Calculated properties

According to DFT (r2SCAN), W at the Σ11 (332)[1-10] symmetric tilt grain boundary in bcc Mo (substituting for Mo 2.5 Å from the boundary plane, one solute atom per 0.93 nm²) (remark: this method missed its lab check) has a segregation energy ΔE_seg from a bulk Mo substitutional site (negative if bound) of 0.08 eV.